Computed values

When the (211) face of cubic Sr4Zn3Si20 (Pm-3n) is calculated with r²SCAN, the surface formation energy is 0.92 J m-2.
We ran r²SCAN on the (2-1-13) surface of La7AcZr6N14 (R-3) and found that its surface formation energy is 1.02 J m-2.
We ran r²SCAN+rVV10 on the (0001) face of trigonal Al3SbTe2 (P3m1) and found that its surface formation energy is 0.12 J m-2.
We ran r²SCAN on the (11-3) face of monoclinic Li2HgAl2S5 (C2) (remark: may be polar) and found that its surface formation energy is 0.59 J m-2.
When the (110) face of tetragonal PtSnGe2As4 (I-42m) is calculated with r²SCAN+rVV10, the surface formation energy is 0.50 J m-2.
When the (001) surface of Sr4As2O (P4/nmm) is calculated with r²SCAN, the surface formation energy is 0.51 J m-2.
We ran r²SCAN+rVV10 on the (0001) face of trigonal TlGa11Sb12 (P3m1) (remark: may be polar) and found that its surface formation energy is 0.76 J m-2.
We ran r²SCAN+rVV10 on the (01-18) face of rhombohedral ScInSe3 (R3m) and found that its surface formation energy is 0.51 J m-2.
When the (10-10) face of hexagonal Tl3VO4 (P6_3) is calculated with r²SCAN+rVV10, the surface formation energy is 0.26 J m-2.
We ran r²SCAN+rVV10 on the (110) face of monoclinic Ti5Fe2Ru8Sn2Si3 (C2/m) (spin-unpolarized) and found that its surface formation energy is 3.01 J m-2.
We ran r²SCAN+rVV10 on the (11-1) face of triclinic Li16Zn8Al16Se37S2 (P1) and found that its surface formation energy is 0.68 J m-2.
When the (116) surface of Ac2MoO6 (I41/acd) is calculated with r²SCAN, the surface formation energy is 0.57 J m-2.
We ran r²SCAN on the (201) face of orthorhombic KCuHfSe3 (Pnma) and found that its surface formation energy is 0.42 J m-2.
We ran r²SCAN+rVV10 on the (301) face of tetragonal ThTe4 (I422) (remark: perhaps lowered by a distortion) and found that its surface formation energy is 0.45 J m-2.
We ran r²SCAN on the (111) face of cubic Ca2Bi2O7 (Fd-3m) and found that its surface formation energy is 0.92 J m-2.
When the (13-3) surface of B5As3S3 (Cc) is calculated with r²SCAN+rVV10 (remark: may be polar), the surface formation energy is 1.17 J m-2.
When the (105) surface of Sc2ON (I41/amd) is calculated with r²SCAN, the surface formation energy is 1.83 J m-2.
We ran r²SCAN on the (20-21) face of trigonal TaMo5HTe6I2 (P3_1) and found that its surface formation energy is 0.34 J m-2.
When the (100) face of tetragonal K2GaAlTe4 (I-42m) is calculated with r²SCAN+rVV10, the surface formation energy is 0.32 J m-2.
We ran r²SCAN+rVV10 on the (110) face of monoclinic Cd8Sb2Te5 (C2/c) (remark: perhaps lowered by a distortion) and found that its surface formation energy is 0.42 J m-2.
When the (110) face of orthorhombic Mg9MnO10 (Cmmm) is calculated with r²SCAN, the surface formation energy is 1.26 J m-2.
When the (401) face of monoclinic Li4Sc3Zr7Co8Cu3Sn6Sb4 (Cm) (spin-unpolarized) is calculated with r²SCAN (remark: may be polar), the surface formation energy is 1.60 J m-2.
We ran r²SCAN on the (010) surface of Pd4Hg5Sb (Cmmm) and found that its surface formation energy is 0.53 J m-2.
We ran r²SCAN on the (110) face of cubic Th4Ru3 (I-43d) and found that its surface formation energy is 1.15 J m-2.